Simulation summary

monoclinic HfO2 (space group P21/c), Al on Hf's site, charge +1, no free-carrier scattering, 1e20 defects/cm³, averaged over directions by r2SCAN + T-matrix and Boltzmann transport (remark: this method missed its lab check on dopants that give free carriers; the defect's scattering is probably a little low; the host's anharmonic force constants fit less well than usual) → κ_lat(200 K) 12.7 W/m·K, κ_lat(400 K) 7.34 W/m·K, κ_lat(600 K) 5.34 W/m·K
the gas-phase reaction HfCp2Cl2 + C6H5OH → Hf(OC6H5)Cp2Cl + HCl, second reactant: a molecular model of a phenolic hydroxyl; surface modeled: an oxidised carbon mask, or a resist by transition-state theory with Eckart tunneling on ωB97M-V//ωB97X-D3(BJ) (remark: not checked against measurements) → common logarithm of the limiting high-pressure reaction probability per collision at 100 °C -9.6, common logarithm of the limiting high-pressure reaction probability per collision at 200 °C -9.2, common logarithm of the limiting high-pressure reaction probability per collision at 300 °C -8.9, common logarithm of the limiting high-pressure reaction probability per collision at 400 °C -8.7
the gas-phase ligand exchange NbI5 + Si2H6 → NbHI4 + SiH3SiH2I by PBE0-D3(BJ)//ωB97X-D3(BJ) (remark: not checked against measurements) → enthalpy of reaction at 298 K 2.3 kJ/mol
anatase TiO2, H_i, dopant-favourable growth limit, μ_H − μ_H(elemental) = -0.71 eV by r2SCAN with HSE06 band edges (remark: not checked against measurements) → defect formation energy of the +1 charge state for EF at the valence band edge -2.35 eV, formation energy with the Fermi level at midgap -0.53 eV
CsCl-type RuAl(110) / Si-terminated fluorite NiSi2(111) junction, listed from the bottom up, strained by up to 1.4%, each crystal's close-packed rows turned from the last one's by 9° by r²SCAN (remark: an idealized interface) → net QTAIM charge per unit area of the lower RuAl -0.9 e/nm², net charge per unit area of the upper NiSi2 from Bader analysis 0.9 e/nm²
Mo (space group Im-3m), unsupported 0.47-nm-thick nanosheet with (100) faces, made, 3 monolayers by RPBE on rescaled r2SCAN geometries (remark: this method missed its lab check on elements' work functions) → workfunction ϕ 3.75 eV
substitutional N at the O site in a-InGaZnO with In:Ga:Zn = 1:2:1, threefold O site in the pristine host, with Ga at 1.84 Å, Zn at 1.92 Å and In at 2.10 Å by HSE (remark: a learned potential made the glass; not checked against measurements, and a related check on crystals missed; a single hole may be bound too weakly; one site in one model; includes a lasting rearrangement of the glass) → effective Hubbard correlation energy U of the defect 1.08 eV
C1 Si1 (space group P63mc), Si-site B at the Si-core 30° partial (Shockley type, basal plane), 4H polytype, Burgers vector 1/3⟨1-100⟩, line along ⟨11-20⟩, glide plane (0001), core structure: glide set, with its core atoms paired along the line, one defect per 12.3 Å of line by r²SCAN → nearest-neighbor distance of B at the dislocation core, charge state +1 1.61 Å, Loewdin partial charge of the boron atom at the dislocation core, for overall defect charge +1 0.19 e, distance r from the core center, most stable site, charge state +1 0.5 Å, ΔV/V (Voronoi) of its most favorable site in the clean core (q = +1) 11.1 %